DFT results

[rev-vdW-DF2//r2SCAN+rVV10] a-InGaZnO4 surface, OH coverage 6.9 nm⁻², etch step *Zn + *OH + HI(g) → *Zn-I + H2O(g) (HI turning OH into H2O, with its I going to Zn), 1.16 nm^2 surface supercell (remark: not checked against measurements; one patch of a glass that a learned potential made; the surface is metastable, as it has a lower form): adsorption energy before reaction (negative if bound) = -0.41 eV, reaction energy (from the separated reactants to the separated products) = -0.96 eV, reaction energy (from the separated reactants to the adsorbed products, before desorption) = -1.02 eV, desorption energy of the gaseous product = 0.07 eV
[PBEsol on HSE06 geometries] beta-Si3N4 (P63/m), interstitial Ta, charge 0, spin 1/2, about S6 symmetry, nucleus: Si with 4 N at 1.74 to 1.76 Å, 2.76 Å from the atom with the most spin, mean of 6 alike (remark: the isotropic part lacks core polarization): isotropic ²⁹Si hyperfine coupling a = 3.50 MHz, axial ²⁹Si hyperfine coupling b (A∥ = a + 2b) = 0.52 MHz
[RPBE//r2SCAN+rVV10] clean Ge(100)-p(2×2) with buckled dimers, etch step (*Ge)2(*GeBr)GeBr → the surface without it + GeBr2(g) (GeBr2 leaving, with its neighbour's Br; once the site has reacted with 1 Br2), 1.28 nm^2 surface supercell (remark: r2SCAN+rVV10 missed its lab check on barriers; a lower path may exist; for the first to leave a perfect terrace; the products lie above the transition state; the saddle covers only part of the step): activation barrier = 1.49 eV, overall barrier (largest rise from any state to a later one, desorption included) = 2.42 eV
[rev-vdW-DF2] reaction C5H6* → C5H5* + H* on the Ir(111) surface (remark: not checked against measurements): reaction energy (each species adsorbed separately) = -0.36 eV
[transition-state theory on ωB97M-V//PBE0-D3(BJ)] gas-phase reaction SiH(NMe2)3 + H2O → Si(NMe2)3(OH) + H2 (remark: not checked against measurements; the barrier from the reactants' complex may be much higher): log10 of the rate per molecule in s⁻¹ under 100 Pa of the co-reactant (200 °C) = -14.1, log10 of the rate per molecule in s⁻¹ under 100 Pa of the co-reactant (300 °C) = -11.3, log10 of the rate per molecule in s⁻¹ under 100 Pa of the co-reactant (400 °C) = -9.3
[ωB97M-V//ωB97X-D3(BJ)] gaseous Pt(CO)2(PH3), name: dicarbonyl(phosphine)platinum: C 2p share of the extra electron's orbital in the relaxed anion = 51 %, O 2p share of the extra electron's orbital in the relaxed anion = 18 %, P 3p share of the extra electron's orbital in the relaxed anion = 7 %, H 1s share of the extra electron's orbital in the relaxed anion = 6 %, share of the extra electron's orbital in the relaxed anion that lies outside the free atoms' occupied shells = 18 %, root-mean-square radius of the extra electron's orbital in the relaxed anion = 2.5 Å
[r2SCAN on r2SCAN+rVV10 geometries] clean Mo(110), C atom (bonded to 2 H, O and C; one of 4 alike) of intact adsorbed Si(OEt)4, areal coverage of 0.89 per square nanometer (remark: partly dissociated, with a bond stretched by over 18%): Bader charge of C (ground state) = 0.48 e, Bader charge of C (with the core hole, counting its charge) = -0.62 e, adsorbate's gain of Bader electrons with the core hole (which overstates the charge transfer) = 0.56, range of the initial-state C 1s shifts over the like atoms (highest less lowest) = 0.19 eV
[harmonic transition-state theory on optB88-vdW//rev-vdW-DF2] elementary step CH3C(O)CHCHCHCH* + O* → CH3C(O)CHCHCHC* + OH* on Ru(0001) (remark: the same calculation in rev-vdW-DF2 missed its lab check on barriers; close to its periodic image, so may depend on the cell's size): log10 of the forward rate constant in s⁻¹ (200 °C, per site at unit coverages) = -1.3, log10 of the forward rate constant in s⁻¹ (300 °C, per site at unit coverages) = 1.2, log10 of the forward rate constant in s⁻¹ (400 °C, per site at unit coverages) = 3.0, log10 of the backward rate constant in s⁻¹ (300 °C, per site at unit coverages) = 4.6
[PBEsol ΔSCF on r2SCAN+rVV10 geometries] bare C54-TiSi2(001), S atom (bonded to H and C, and to Ti of the surface) of intact adsorbed MeSH, coverage 0.64 per nm² (remark: not checked against measurements; the thin slab distorts; the surface is metastable, as it has a lower form): core-level S 2p3/2 binding-energy shift (relative to S bonded to H and C in gaseous MeSH, after adding the adsorbate-free surface's work function) = -1.67 eV
[r2SCAN+rVV10] atomic Cl adsorbed on GaAs(100)-(2×2), ending in As-S pairs, coverage 0.78 per nm²: deformation energy of the surface = 0.71 eV, interaction energy of the deformed adsorbate and surface = -2.94 eV, nonlocal dispersion term of the adsorption energy = -0.13 eV, zero-point energy change on adsorption = 0.03 eV, highest harmonic wavenumber of the adsorbate = 325 cm-1
[r2SCAN+rVV10] a free-standing (-111) film of 8 cation layers cut from monoclinic (P21/c) HfO2, in-plane lattice relaxed, with areas as cut, bare (remark: not checked against measurements; the k-mesh can miss a band edge): electron affinity (from the bulk band edge, mean of both faces) = 2.73 eV
[r2SCAN] Si (Fd-3m, #227), (100) cleavage with In replacing Si atoms at the fracture plane, In coverage 1.69 atoms nm⁻² or 1 per 4 primitive 1×1 cells, no net cell charge, cleavage through a 1.36 Å interlayer gap, In on the relaxed free surface after separation (remark: may be a surface state): depth of the highest filled level below the vacuum level (of the face with In) = 4.74 eV
[HSE06 on r2SCAN geometries] amorphous In-Zn oxide (In:Zn = 1:1), In atom (bonded to 5 O; 3.96 Å from the defect) at interstitial H (charge +1; as a hydroxyl; nearest metals In at 2.3 Å, Zn at 2.5 Å, In at 2.6 Å, In at 2.6 Å and In at 2.9 Å) (remark: such values missed their lab check, which had only other elements; a learned potential made the glass): quadrupole coupling C_Q of ¹¹⁵In = 185 MHz
[RPBE ΔSCF on r2SCAN+rVV10 geometries] clean W(110), Mo atom (in Cl3MoO; bonded to O and 3 Cl, and to 2 W of the surface) of the adsorbed product of the step MoOCl4 → MoOCl3* + Cl*, areal coverage of 0.88 per square nanometer (remark: its lab check passed, but had no case like this; not fully relaxed in its magnetic state; its calibration, in a metal, may not carry over; the product may have lower forms; less sure for a transition metal in a compound): core-level Mo 3d5/2 binding energy (from the Fermi level, calibrated to one measured line) = 227.91 eV
[binary-encounter-Bethe (BEB) theory on Hartree-Fock orbitals with an ωB97M-V threshold] gaseous InCl(NH3), name: amminechloroindium (remark: not checked against measurements): peak total electron-impact ionization cross section = 10.8 Å², electron energy at the peak of the ionization cross section = 70 eV
[transition-state theory on rev-vdW-DF2//r2SCAN+rVV10] hydroxylated (101) surface of α-cristobalite SiO2, 4.9 OH nm⁻², all single silanols, reaction O-WCl4* + SiH4 → O-WHCl3* + SiH3Cl (ligand swap with a co-reactant; following O-H* + WCl5 → O-WCl4* + HCl; the grafted W is bonded to one O and one OH of the surface), periodic surface cell, 1.63 nm² (remark: not checked against measurements): log10 of the rate constant of crossing the barrier in s⁻¹ (from the adsorbed state, 300 °C) = 4.8, log10 of the rate constant of crossing the barrier in s⁻¹ (from the adsorbed state, 400 °C) = 5.9